Simulation summary

r2SCAN+rVV10//rev-vdW-DF2 predicts that the reaction HfH* → Hf* + H* on Hf/N-terminated HfN(100) (remark: this method puts whole depositions too far uphill; the program warned about an electronic state) has a reaction energy (each species adsorbed separately) of 0.60 eV.

DFT (r2SCAN) predicts that a Zn atom (bonded to 5 O at 1.92 to 2.10 Å) in a-InGaZnO4 model prepared by cooling at 270 K/ps (defect-free, quenched sample 5) (remark: such values missed their lab check; a learned potential made the glass) has a quadrupole coupling C_Q of ⁶⁷Zn of 23.0 MHz and a field-gradient asymmetry η of 0.43.

DFT-PBEsol predicts that BaSnO3 perovskite ((110) film at -2% biaxial strain, space group Imma, pseudocubic axes a ≤ b, single domain at 0 K and fixed strain) (remark: not checked against measurements; functionals give different space groups) has a mean static permittivity of 18.7, a static permittivity normal to the film of 19.3, a static permittivity along a of 19.3, a static permittivity along b of 19.3 and a static permittivity along c of 17.4.

r2SCAN with semicore states gives an O atom (bonded to 2 In and 1 Ga at 1.82 to 2.16 Å) in amorphous In-Ga-O with In:Ga = 1:1 (defect-free, quenched sample 4) (remark: such values missed their lab check; a learned potential made the glass) a quadrupole coupling C_Q of ¹⁷O of 5.51 MHz.